Computed values

When Zn2GeSiAs4 [I-4] is calculated with r²SCAN, the incompressibility is 73 GPa. When V<sub>2</sub>Ru<sub>5</sub>Si [#55] is calculated with r²SCAN, the incompressibility is 289 GPa. We ran r2SCAN+rVV10 on Ba<sub>3</sub>Al<sub>2</sub>Bi<sub>4</sub> [#15] and found that its incompressibility is 32 GPa. When Re<sub>2</sub>SeS<sub>3</sub> [#2] is calculated with r2SCAN+rVV10, the incompressibility is 57 GPa. We ran r²SCAN on Ca<sub>5</sub>Ga<sub>4</sub> [#12] and found that its incompressibility is 36 GPa. When BaSrMgAsP [Cmc21] is calculated with r2SCAN+rVV10, the incompressibility is 44 GPa. When Sc<sub>2</sub>Rh<sub>3</sub>In<sub>2</sub> [#166] is calculated with r²SCAN, the incompressibility is 127 GPa. We ran r²SCAN on Fe<sub>4</sub>Pt<sub>5</sub>Al [#123] and found that its incompressibility is 214 GPa.